Computed values

Crystal & Symmetry & System & Theory & Remark & Result \\
\hline
trigonal Pd$_2$AuSn$_2$ & P3m1, no. 156 & (11-20)-oriented surface, film thickness 8.9 Å & WC & doubtful & mean density of states in a window of roughly ±0.2 eV centred on E$_F$ 0.427 states/eV per atom \\
monoclinic ordered MoS$_{1.5}$Se$_{0.5}$ & Cm, no. 8 & two-dimensional (2D) nanosheet, 2-layer-thick film & SCAN & doubtful & ionization potential 5.92 eV \\